First-principles data

Q: What does DFT-PBEsol give for fluorite-type platinum dialuminide in Fm-3m?
A: The lowest optical phonon at the zone centre (negative if imaginary) is 238.0 cm⁻¹.

Q: What does DFT (r2SCAN) give for rhombohedral strontium zinc oxide in R-3m (-1% biaxial strain in the (10-10) plane)?
A: The lowest optical phonon at the zone centre (negative if imaginary) is 118.5 cm⁻¹, the mean electronic relative permittivity is 3.197 and the long-wavelength refractive index (mean over directions) is 1.788.